Within a collision-limit estimate on ωB97M(2)//PBE0-D3(BJ), the gas-phase reaction Mo(EtCp)(CO)2(NO) → Mo(CO)2(NO) + EtCp (remark: not checked against measurements; far from the other functionals) is found to have a log10 of the upper limit to the high-pressure-limit rate constant (s⁻¹) at 200 °C of -38.1, a log10 of the upper limit to the high-pressure-limit rate constant (s⁻¹) at 300 °C of -27.7 and a log10 of the upper limit to the high-pressure-limit rate constant (s⁻¹) at 400 °C of -20.4.
Within a collision-limit estimate on ωB97M-V//PBE0-D3(BJ), the gas-phase reaction GeEtCl3 → GeEtCl2 + Cl (remark: not checked against measurements) is found to have a log10 of the upper limit to the high-pressure-limit rate constant (s⁻¹) at 200 °C of -25.9, a log10 of the upper limit to the high-pressure-limit rate constant (s⁻¹) at 300 °C of -18.4 and a log10 of the upper limit to the high-pressure-limit rate constant (s⁻¹) at 400 °C of -13.1.
the gas-phase reaction [GaMe2(OtBu)]2 → 2 GaMe2(OtBu) was studied in a collision-limit estimate on ωB97M-V//PBE0-D3(BJ) (remark: not checked against measurements), where its log10 of the upper limit to the high-pressure-limit rate constant (s⁻¹) at 200 °C equals -0.9, its log10 of the upper limit to the high-pressure-limit rate constant (s⁻¹) at 300 °C equals 2.9 and its log10 of the upper limit to the high-pressure-limit rate constant (s⁻¹) at 400 °C equals 5.5.
Within a collision-limit estimate on ωB97M-V//PBE0-D3(BJ), the gas-phase reaction ZrBr(OMe)3 → Zr(OMe)3 + Br (remark: not checked against measurements) is found to have a log10 of the upper limit to the high-pressure-limit rate constant (s⁻¹) at 200 °C of -29.7, a log10 of the upper limit to the high-pressure-limit rate constant (s⁻¹) at 300 °C of -21.4 and a log10 of the upper limit to the high-pressure-limit rate constant (s⁻¹) at 400 °C of -15.5.
the gas-phase reaction SnMe2 → SnMe + Me was studied in a collision-limit estimate on PBE0-D3(BJ) (remark: not checked against measurements; spin-orbit coupling is treated only roughly), where its log10 of the upper limit to the high-pressure-limit rate constant (s⁻¹) at 200 °C equals -7.7, its log10 of the upper limit to the high-pressure-limit rate constant (s⁻¹) at 300 °C equals -3.3 and its log10 of the upper limit to the high-pressure-limit rate constant (s⁻¹) at 400 °C equals -0.3.
Within a collision-limit estimate on ωB97M-V//PBE0-D3(BJ), the gas-phase reaction Ba(dmae)2 → Ba(dmae) + dmae (dmae: 2-dimethylaminoethoxo) (remark: not checked against measurements) is found to have a log10 of the upper limit to the high-pressure-limit rate constant (s⁻¹) at 200 °C of -27.4, a log10 of the upper limit to the high-pressure-limit rate constant (s⁻¹) at 300 °C of -18.9 and a log10 of the upper limit to the high-pressure-limit rate constant (s⁻¹) at 400 °C of -12.9.
Within a collision-limit estimate on CCSD(T)//PBE0-D3(BJ), the gas-phase reaction W(NtBu)2(OH)2 → W(NtBu)2(OH) + OH (remark: not checked against measurements) is found to have a log10 of the upper limit to the high-pressure-limit rate constant (s⁻¹) at 200 °C of -32.3, a log10 of the upper limit to the high-pressure-limit rate constant (s⁻¹) at 300 °C of -23.4 and a log10 of the upper limit to the high-pressure-limit rate constant (s⁻¹) at 400 °C of -17.1.
the gas-phase reaction ZnF(OH) → Zn(OH) + F was studied in a collision-limit estimate on r2SCAN-D4//PBE0-D3(BJ) (remark: not checked against measurements), where its log10 of the upper limit to the high-pressure-limit rate constant (s⁻¹) at 200 °C equals -38.9, its log10 of the upper limit to the high-pressure-limit rate constant (s⁻¹) at 300 °C equals -29.2 and its log10 of the upper limit to the high-pressure-limit rate constant (s⁻¹) at 400 °C equals -22.3.
the gas-phase reaction TaCl3(OiPr)2 → TaCl2(OiPr)2 + Cl was studied in a collision-limit estimate on CCSD(T)//PBE0-D3(BJ) (remark: not checked against measurements), where its log10 of the upper limit to the high-pressure-limit rate constant (s⁻¹) at 200 °C equals -27.2, its log10 of the upper limit to the high-pressure-limit rate constant (s⁻¹) at 300 °C equals -19.4 and its log10 of the upper limit to the high-pressure-limit rate constant (s⁻¹) at 400 °C equals -13.9.
Within a collision-limit estimate on CCSD(T)//PBE0-D3(BJ), the gas-phase reaction Ru(PF3)5 → Ru(PF3)4 + PF3 (remark: not checked against measurements) is found to have a log10 of the upper limit to the high-pressure-limit rate constant (s⁻¹) at 200 °C of 0.1, a log10 of the upper limit to the high-pressure-limit rate constant (s⁻¹) at 300 °C of 3.5 and a log10 of the upper limit to the high-pressure-limit rate constant (s⁻¹) at 400 °C of 6.0.
the gas-phase reaction Fe(CO)4(PH3) → Fe(CO)3(PH3) + CO was studied in a collision-limit estimate on ωB97M-V//PBE0-D3(BJ) (remark: not checked against measurements; unsure, as CCSD(T) disagrees; a ground state's spin is unsure), where its log10 of the upper limit to the high-pressure-limit rate constant (s⁻¹) at 200 °C equals 6.1, its log10 of the upper limit to the high-pressure-limit rate constant (s⁻¹) at 300 °C equals 8.5 and its log10 of the upper limit to the high-pressure-limit rate constant (s⁻¹) at 400 °C equals 10.1.
Within a collision-limit estimate on r2SCAN-D4//PBE0-D3(BJ), the gas-phase reaction WO → W + O (remark: not checked against measurements; spin-orbit coupling is treated only roughly; a ground state's spin is unsure) is found to have a log10 of the upper limit to the high-pressure-limit rate constant (s⁻¹) at 200 °C of -56.2, a log10 of the upper limit to the high-pressure-limit rate constant (s⁻¹) at 300 °C of -43.6 and a log10 of the upper limit to the high-pressure-limit rate constant (s⁻¹) at 400 °C of -34.7.
Within a collision-limit estimate on ωB97M-V//PBE0-D3(BJ), the gas-phase reaction Ni(iPr-fmd)2 → Ni(iPr-fmd) + iPr-fmd (iPr-fmd: N,N'-diisopropylformamidinato) (remark: not checked against measurements; a ground state's spin is unsure) is found to have a log10 of the upper limit to the high-pressure-limit rate constant (s⁻¹) at 200 °C of -15.0, a log10 of the upper limit to the high-pressure-limit rate constant (s⁻¹) at 300 °C of -8.6 and a log10 of the upper limit to the high-pressure-limit rate constant (s⁻¹) at 400 °C of -4.1.
Within a collision-limit estimate on ωB97M-V//PBE0-D3(BJ), the gas-phase reaction TiH → Ti + H (remark: not checked against measurements; a ground state's spin is unsure) is found to have a log10 of the upper limit to the high-pressure-limit rate constant (s⁻¹) at 200 °C of -9.9, a log10 of the upper limit to the high-pressure-limit rate constant (s⁻¹) at 300 °C of -5.5 and a log10 of the upper limit to the high-pressure-limit rate constant (s⁻¹) at 400 °C of -2.4.
Within a collision-limit estimate on PBE0-D3(BJ), the gas-phase reaction Pt(CO)3(PH3) → Pt(CO)2(PH3) + CO (remark: not checked against measurements) is found to have a log10 of the upper limit to the high-pressure-limit rate constant (s⁻¹) at 200 °C of 10.8 and a log10 of the upper limit to the high-pressure-limit rate constant (s⁻¹) at 300 °C of 12.2.
Within a collision-limit estimate on r2SCAN-D4//PBE0-D3(BJ), the gas-phase reaction GeH3(NH2) → GeH2(NH2) + H (remark: not checked against measurements) is found to have a log10 of the upper limit to the high-pressure-limit rate constant (s⁻¹) at 200 °C of -19.1, a log10 of the upper limit to the high-pressure-limit rate constant (s⁻¹) at 300 °C of -12.9 and a log10 of the upper limit to the high-pressure-limit rate constant (s⁻¹) at 400 °C of -8.5.